Simulation summary

With LAK on r2SCAN geometries, we obtain for an O atom (bonded to 1 In, 1 Ga and 2 Zn; 2.97 Å from the defect) at an O vacancy holding one H (charge +1; as H on metal; the missing O was bonded to 1 Ga and 2 Zn; nearest metals Ga at 1.7 Å, Zn at 2.2 Å, Zn at 2.3 Å, Ga at 3.2 Å and Ga at 3.4 Å) in am-InGaZnO₄ (remark: such values missed their lab check; a learned potential made the glass) a ¹⁷O C_Q of -2.72 MHz.
With r2SCAN+rVV10, we obtain for a vacuum-separated HfO₂ (1̄11) slab containing 6 cation layers and constructed from the monoclinic structure (space group P21/c) (clean surfaces, 2 Sc substituting for Hf and 1 O vacancy per 44 Å² cell, dopants in the surface cation layer) (remark: not checked against measurements; the k-mesh can miss a band edge) an ionisation energy I for the face near the dopant sites of 6.01 eV, an ionisation energy of the far face of 6.84 eV, a χ (dopant-side surface) of 1.89 eV, an electron affinity of the far surface of 2.73 eV and a computed band-gap energy (counting any surface states) of 4.11 eV.
Calculations on the reaction Si-H + NH3 → Si-NH2 + H2 of one molecule with one Si-H bond in a-SiCN:H with 21 at.% H (modeled as Si₄₆N₃₂C₂₆H₂₈) (at one 1.49 Å bond picked for a low product, with the attacked Si bonded to 1 H, 2 N and 1 C, and the leaving H to 1 Si) with r2SCAN+rVV10 (remark: this method missed its lab check on reaction energies; the glass is a bond-switching model; this glass's gap and easiest reactions may be those of defects) yield a ΔG of reaction with the byproduct outgassed at 25 °C, 1 bar per gas of -0.84 eV, a ΔG of reaction with the byproduct outgassed at 400 °C, 1 bar per gas of -0.75 eV and a ΔG of reaction with the byproduct outgassed at 900 °C, 1 bar per gas of -0.69 eV.
Calculations on the gas-phase dissociative electron attachment e⁻ + Ga(vinyl) → Ga + C2H3⁻ with CCSD(T)//ωB97X-D3(BJ) (remark: not checked against measurements) yield a thermochemical onset at 0 K of 2.38 eV.
With r2SCAN ΔSCF, we obtain for an O atom (neighbours Ga at 1.85 Å (which has 4 O), Ga at 2.02 Å (5 O), In at 2.04 Å (4 O); 2.77 Å from the defect) at interstitial H (charge -1; as H on metal; nearest metals In at 1.8 Å, In at 2.2 Å, Ga at 2.6 Å, In at 2.8 Å and In at 3.4 Å) in amorphous mixed oxide of indium, gallium and zinc in the atomic proportions 3:1:1 (remark: not checked against measurements; a learned potential made the glass; usually not the lowest form at this charge; includes a lasting rearrangement of the glass; without the cell's charged background, about 0.2 eV higher per unit of positive charge) an O 1s chemical shift in binding energy, referenced to the average of all O sites in the defect-free film of -0.14 eV.
Calculations on bis(ethylbenzene)molybdenum adsorbed on a full inhibitor layer of aniline (bound by aniline → C6H6N* + ½ H2; 2.6 per nm²) on clean (110) surface of molybdenum (cell footprint 1.54 nm²) with r2SCAN+rVV10 (remark: not checked against measurements; a structure isn't fully relaxed) yield an adsorption energy of the intact molecule, negative when bound of -0.94 eV.
Calculations on gaseous As(iPr)Cl2⁺ (doublet, cation of: dichloro(isopropyl)arsine) with ωB97X-D3(BJ) yield a charge on the As atom from Hirshfeld population analysis (HPA) of 0.53 e, a q_Hirshfeld(iPr) of 0.33 e, a Hirshfeld (stockholder) charge of each Cl atom of 0.07 e, a Hirshfeld spin population on the As atom of 0.52, a Hirshfeld spin population on the isopropyl ligand of 0.23 and an integrated spin density on each Cl atom (Hirshfeld partitioning) of 0.12.
Calculations on a polycrystalline fcc Au metallization line with a 1 nm insulating liner (trench twice as deep as wide, 295 K, diffuse walls, grain length a third of the conductor's width) with r2SCAN + a Boltzmann-Landauer line model (remark: not checked against measurements; some of the line model's inputs missed their lab checks; the functionals differ widely on the bulk resistivity; the grain boundaries' resistance may not be converged; the grain boundaries' resistance may depend on the cell) yield a resistance per unit length for a 12 nm wide trench of 691 Ω/μm.
Calculations on the reaction Si-H + HF → Si-F + H2 of one molecule with one Si-H bond in amorphous hydrogenated silicon carbide (a-SiC:H) containing 42 at.% hydrogen (Si₄₀C₄₄H₆₀ model) (H bound to 1 Si is displaced from Si with 1 H and 3 C ligands, at a single representative 1.51 Å bond) with transition-state theory on r2SCAN+rVV10 (remark: not checked against measurements; the glass is a bond-switching model; no tunnelling or back reaction) yield a log10 prefactor (s⁻¹, incl. ZPE term, 25 °C) of 13.1, a log10 of the first-order rate constant in s⁻¹ at 400 °C for a molecule adjacent to the bond of 0.4, a log10 of the number of reactions per bond per second at 400 °C when equilibrated with the gas at 1 bar of -3.4, a log10 prefactor (s⁻¹, incl. ZPE term, 400 °C) of 12.4, a log10 of the first-order rate constant in s⁻¹ at 900 °C for a molecule adjacent to the bond of 5.3 and a log10 of the number of reactions per bond per second at 900 °C when equilibrated with the gas at 1 bar of 0.5.
With HSE06-D3(BJ)//r2SCAN+rVV10, we obtain for the reaction Li* + NH3(g) → Li(NH3)* at a top Li atom (originally bonded to 5 F) on LiF(100) (1.18 nm² cell) (remark: not checked against measurements) a reaction energy of ligand uptake of -0.41 eV.
Calculations on lone W atom on a substrate-free h-BN monolayer having a divacancy with r2SCAN+rVV10 (remark: not checked against measurements; assumes that the spin changes freely; leaving the opening costs more) yield a ΔE‡ for passage through the sheet, relative to the landing site of 1.02 eV.
Calculations on the gas-phase ion-pair formation e⁻ + HNEt2 → NEt2⁺ (rearranged) + H⁻ + e⁻ (parent molecule: diethylamine) with CCSD(T)//ωB97X-D3(BJ) (remark: not checked against measurements) yield a thermochemical onset at 0 K of 8.36 eV.